First-principles data

MgCrN2 (P63/mmc)
functional: r²SCAN
largest atomic moment: 0.94 μB
magnetisation: 0.00 T
lead of parallel spins over the best other order: -33 meV per magnetic atom